{"compound": "RuAl (CsCl-type) Σ7(321)[-111] STGB with Cl substituted for Al", "system": "1.0 solute atoms/nm²", "method": "r2SCAN", "remark": "not checked against measurements", "E_seg at the most stable site vs. the same site type in bulk RuAl (negative if bound) [eV]": -1.09}